DFT results

HSE run on tetragonal PdPtNi₂GeTi [P4mm] (remark: doubtful: it includes the strain energy of another functional's geometry) finished: E_mix (ref. Pd₂Ni₂GeTi and Pt₂Ni₂GeTi, both P4mm) = 23.01 meV per atom
HSE run on monoclinic InAlB₄N₂Sb₄ [Cm] (remark: doubtful: it includes the strain energy of another functional's geometry) finished: ΔEf = 0.09 eV per atom
HSE run on cubic manganese sesquioxide, neutral Mn vacancy (site 1 of 2), O-rich limit, 40-atom supercell (remark: doubtful: it includes the strain energy of another functional's geometry) finished: formation enthalpy = -0.82 eV
LDA run on ScTl2InBr6 [R3], neutral Sc-on-Tl antisite (site 2 of 2), 30-atom cell, from the pure elements (remark: doubtful: it includes the strain energy of another functional's geometry) finished: formation enthalpy = 0.17 eV
AM05 run on hexagonal PdLaMg [P6̄2m], neutral Mg on the La site, periodic cell with 27 atoms finished: mean density of states in a window of roughly ±0.4 eV centred on EF = 0.726 states/eV per atom
HSE03+SOC run on (1 1 0) tetragonal SnAuMg₂ surface [P4/mmm], film 6.9 angstroms in thickness (remark: doubtful: it includes the strain energy of another functional's geometry) finished: surface formation energy = 0.69 J/m²
r²SCAN run on tetragonal Ni₃CuSr₂P₄ [P4̄m2], neutral Ni on the P site (site 2 of 3), 30-atom supercell, elemental reference states finished: formation enthalpy = 1.27 eV
r²SCAN run on rhombohedral RuY₇I₁₂ [R3̄], Br-for-I substitution (site 1 of 2), sublattice concentration 1/24 (remark: doubtful: two programs disagree under PBEsol) finished: cell spin magnetic moment = 1.996 μB
HSE run on monoclinic Al₃In₅P₃As₅ [Pm], neutral As on the P site (next to 4 In), 32-atom supercell, elemental reference states finished: formation enthalpy = 0.07 eV
GAM run on orthorhombic SnCdGeO₄ [Pmc2₁], Bi-for-Ge substitution, sublattice concentration 1/4 (remark: doubtful: it includes the strain energy of another functional's geometry) finished: energy of substitution = 0.24 eV
GGA-PBEsol run on orthorhombic CaNaClBr₂ [Cmcm], Te-for-Br substitution, sublattice concentration 1/12 finished: cell spin magnetic moment = 1 μB, max. atomic spin moment ms = 0.571 μB
vdW-DF3-opt2 run on (0 0 1) δ-chromium surface, film 8.4 angstroms in thickness (remark: doubtful: it includes the strain energy of another functional's geometry) finished: surface formation energy = 3.82 J/m² [observed: Cr (bcc, Im-3m): mean surface energy = 2.2 J/m²]